| compound | symmetry | theory | result |
|---|---|---|---|
| CSV2 | P63/mmc | DFT (r2SCAN) | mass density 5.37 g/cm³; atomisation energy per atom 5.82 eV/atom; density of states at the Fermi level 0.676 per eV per atom |
| Au2GeInLi4 | P-4m2 | DFT (r2SCAN) | mass density 7.99 g/cm³; energy above the convex hull of competing phases -2 meV per atom; atomisation energy per atom 2.94 eV/atom; density of states at the Fermi level 0.25 per eV per atom |